With GGA-PBEsol, we obtain for Mg2ZnCdSSe3 [Cm] (1 + 1 superlattice) a harmonic average of the effective mass of holes over crystal directions of 0.375 m_0.

Calculations on BaNi3 [R-3m] with GGA-PBEsol yield a ΔE$_{f}$ of -0.01 eV atom⁻¹.

Calculations on Br4H2LuSc [P-6m2] (1:1 superlattice) with r2SCAN+D3(BJ) yield a calculated density of 5.582 g/cm^3, an avg. NN distance r$_{NN}$ of 2.464 Å, an a-axis length of 3.656 Å, a c lattice constant of 13.91 Å, an average distance from Lu to its 3 nearest neighbors of 2.111 Å and an average distance from Sc to its 3 nearest neighbors of 2.111 Å.

Calculations on Zr$_{2}$TaBi [P4/mmm, tetragonal] with GGA-PBEsol yield a ΔE$_{f}$ of -0.18 eV atom⁻¹.

With PBE0-1/3, we obtain for RbAgC$_{2}$ [P4$_{2}$/mmc, tetragonal] a calculated band gap E$_{g}$ of 5.08 eV.

Calculations on CrFeIr$_{2}$ [Pmm2, orthorhombic] (m/n superlattice, m = 1, n = 1) with RPA@r2SCAN (remark: doubtful: it includes the strain energy of another functional's geometry) yield a ΔE$_{f}$ of -0.17 eV atom⁻¹.

Calculations on WNbSe$_{2}$S$_{2}$ [P3m1, trigonal] (m/n superlattice, m = 4, n = 4) with r2SCAN+D3(BJ) yield a calculated density of 6.940 g/cm^3, an avg. NN distance r$_{NN}$ of 2.500 Å, an a-axis length of 3.308 Å, a c lattice constant of 25.18 Å, an average distance from S to its 3 nearest neighbors of 2.451 Å and an average distance from Se to its 3 nearest neighbors of 2.549 Å.

With r2SCAN+D3(BJ), we obtain for Hf2ZrSnS7Te [Cm] (1 + 1 superlattice) an average volume per atom of 24.0 Å³/atom.

With GGA-PBEsol, we obtain for TiNi$_{4}$ [R$\bar{3}$m, rhombohedral] a calculated band gap E$_{g}$ of 0.00 eV.

With r2SCAN meta-GGA, we obtain for WMoRh$_{2}$ [P4/mmm, tetragonal] a calculated band gap E$_{g}$ of 0.00 eV.

With GGA-PBEsol, we obtain for CoPdMn$_{2}$ [R$\bar{3}$m, rhombohedral] a calculated band gap E$_{g}$ of 0.00 eV.

Calculations on Ti$_{2}$AgAu [P2/m, monoclinic] (m/n superlattice, m = 4, n = 4) with r2SCAN meta-GGA yield a calculated density of 9.767 g/cm^3, an avg. NN distance r$_{NN}$ of 2.830 Å, an a-axis length of 4.974 Å, a b-axis lattice constant of 2.955 Å, a c lattice constant of 18.54 Å and a lattice angle β of the conventional cell of 90.10 degrees.

With HSE06 hybrid DFT, we obtain for NiPtO$_{4}$ [P$\bar{3}$m1, trigonal] (m/n superlattice, m = 1, n = 1) a harmonic average of the effective mass of holes over crystal directions of 1.883 m_0.

With HSE06 hybrid DFT, we obtain for BaSrMg$_{2}$Si$_{2}$ [P4mm, tetragonal] a calculated band gap E$_{g}$ of 0.00 eV.

Calculations on CaNiPdGeSi [Pma2] (2 + 2 superlattice) with r2SCAN meta-GGA yield an average volume per atom of 16.8 Å³/atom.

Calculations on Ti$_{2}$Co$_{3}$Ir$_{3}$ [R$\bar{3}$m, rhombohedral] (m/n superlattice, m = 1, n = 1) with r2SCAN+rVV10 (remark: doubtful: a missing or small moment may come from starting with too little spin, or none) yield an average volume per atom of 12.8 Å³/atom.